DFT results

Q: What does r2SCAN give for a neutral Al interstitial in In2Ga3Al2Sb7 in Imm2 (28-atom cell, from the pure elements) (remark: doubtful)?
A: The formation energy is 2.41 eV.

Task: estimate the v2-sregTM result for SrAu3Ga in P4/nmm, No. 129.
Answer: density of states within about 0.4 eV of the Fermi level 0.337 states/eV per atom

Q: What does HSE06 give for the (001) facet of Pd3Ag2Sn in P2/m, No. 10 (13.9 Å slab) (remark: doubtful: it includes the strain energy of another functional's geometry)?
A: The surface energy is 0.94 J/m2.

Task: estimate the PBEsol result for a neutral vacant cobalt site (Va_Co) (6-fold site) in GdCo4B in P6/mmm, No. 191 (supercell size: 36 atoms) (remark: doubtful: a reported test of magnetic order or of stability may not show what is said of it).
Answer: net spin moment of the cell 59.42 μB

Q: What does HISS give for RhNbO4 in P2/c, No. 13?
A: The theoretical band gap is 2.90 eV.

Task: estimate the r2SCAN+D3(BJ) result for antimony at the tantalum position (Sb_Ta) in TaS2 in R-3m, No. 166 (1/8 substitution).
Answer: density of states within about 0.4 eV of the Fermi level 0.407 states/eV per atom

Q: What does LDA give for bismuth at the tellurium position (Bi_Te) (site 3 of 4) in a sheet of Hf5Se6Te4 (1/8 substitution)?
A: The theoretical gap between filled and empty levels is 0.000 eV.

Task: estimate the OFR2 result for Au8Ag3In2 in Cmmm, No. 65 (remark: doubtful: it includes the strain energy of another functional's geometry).
Answer: formation energy -0.07 eV/atom

Q: What does r2SCAN+SOC give for Hf4Ta4GaSi3 in P2, No. 3 (remark: doubtful: it includes the strain energy of another functional's geometry)?
A: The energy of mixing from HfTaGa and HfTaSi in the Ima2 structure is -2.660 meV/atom.

Task: estimate the r2SCAN+rVV10 result for phosphorus at the sulfur position (P_S) (next to 2 S) in KTlS3 in Cc, No. 9 (1/24 substitution).
Answer: net spin moment of the cell 1 μB and largest spin moment on one atom 0.230 μB

Task: estimate the PBEsol result for Nb2TiVS5O3 in Cm, No. 8.
Answer: bulk modulus 101 GPa

Task: estimate the HSE06 result for the neutral fluorine interstitial (F_i) in Sr2GeO4 in P21/m, No. 11 (supercell size: 28 atoms).
Answer: theoretical widest gap near the Fermi level 3.180 eV, theoretical gap between filled and empty levels 2.342 eV, net spin moment of the cell 1 μB and largest spin moment on one atom 0.495 μB

Task: estimate the r2SCAN result for indium at the mercury position (In_Hg) in AgHg2BS4 in Pmn21, No. 31 (1/8 substitution).
Answer: substitution energy -0.10 eV

Q: What does PBEsol give for a neutral Cu vacancy in a sheet of Cu2CrS4 (28-atom cell) (remark: doubtful)?
A: The net spin moment of the cell is 0.498 μB and the largest spin moment on one atom is 0.054 μB.

Q: What does MS1 give for a thin (11-20)-oriented layer of SrMgZn2Ge2 (roughly 9 angstroms thick, using the ordered phase's crystallographic axes, outermost zinc atoms replaced by silver)?
A: The density of states within about 0.2 eV of the Fermi level is 0.432 states/eV per atom.

Task: estimate the r2SCAN result for niobium at the gallium position (Nb_Ga) in chalcopyrite AgGaS2 (1/8 substitution).
Answer: net spin moment of the cell 2 μB and largest spin moment on one atom 1.196 μB

Task: estimate the r2SCAN result for the (110) facet of NbMnRuIr in F-43m, No. 216 (8.7 Å slab).
Answer: density of states within about 0.2 eV of the Fermi level 0.728 states/eV per atom, spin polarisation near the Fermi level 7.82 % and largest spin moment on one atom 4.230 μB

Q: What does HSE06 give for Al substituting for Co in Sc2CoGa in P4/mmm (1 in 8)?
A: The density of states within about 0.4 eV of the Fermi level is 0.343 states/eV per atom, the spin polarisation near the Fermi level is 17.44 %, the net spin moment of the cell is 7.219 μB and the largest spin moment on one atom is 1.825 μB.

Q: What does HSE06 give for the (100) facet of BeGeN2 in Pna21, No. 33 (5.1 Å slab)?
A: The electron affinity is 2.94 eV.

Q: What does r2SCAN give for the (110) facet of Pd2AuSn4 in C2/m, No. 12 (11.2 Å slab)?
A: The work function is 4.45 eV.

Q: What does PBEsol give for Gd2Bi2S3O3 in Cm, No. 8?
A: The net magnetic moment is 1.40 μB/atom.

Task: estimate the HSEsol result for IrPtCo6Ni2 in Pm.
Answer: density of states within about 0.4 eV of the Fermi level 0.284 states/eV per atom, spin polarisation near the Fermi level -19.35 % and largest spin moment on one atom 2.167 μB

Q: What does HSE06 give for the (001) facet of Nb5Ru6Pt in Immm, No. 71 (19.0 Å slab)?
A: The work function is 4.58 eV.

Task: estimate the PET-MAD-S 1.6 (machine-learned potential) result for BaAg2Zn2 in I4/mmm, No. 139.
Answer: bulk modulus 45 GPa

Q: What does HSE06 give for Pd5Au in P4/mmm, No. 123?
A: The theoretical band gap is 0.00 eV.

Task: estimate the HSE06 result for the (10-10) surface of LaInO3 in P63/mmc (13.2 Å film).
Answer: theoretical band gap 3.48 eV

Task: estimate the HSE06 result for Zn2Si2PSb3 in C2, No. 5 (remark: doubtful).
Answer: mean electron effective mass 0.19 m_e

Q: What does r2SCAN+D3(BJ) give for a neutral vacant zirconium site (Va_Zr) (site 2 of 3) in Zr5P2S4 in R-3m, No. 166 (pure-element reservoirs, 33-atom supercell)?
A: The formation energy is 2.40 eV.

Task: estimate the PBEsol result for phosphorus at the nitrogen position (P_N) (site 2 of 2) in Hf4InN3 in P63/mmc, No. 194 (1/18 substitution).
Answer: substitution energy 2.72 eV

Task: estimate the PBEsol result for a neutral vacant cadmium site (Va_Cd) (site 1 of 3) in Cd3Zn2S2Te3 in Imm2, No. 44 (supercell size: 30 atoms).
Answer: theoretical gap between filled and empty levels 0.000 eV

Task: estimate the HSE06 result for a neutral vacant aluminum site (Va_Al) in Ga4AlSb5 in I-4m2, No. 119 (supercell size: 50 atoms).
Answer: theoretical widest gap near the Fermi level 0.770 eV and theoretical gap between filled and empty levels 0.000 eV
Measurements on Al0.2Ga0.8Sb (alloy, F-43m) find a band gap of 0.94 eV (300 K, cast ingot, p-type 8.6e17 to 2.8e18 cm-3, optical).

Task: estimate the r2SCAN result for Be2SnSiAs4 in I-4, No. 82.
Answer: theoretical widest gap near the Fermi level 0.951 eV and theoretical gap between filled and empty levels 0.951 eV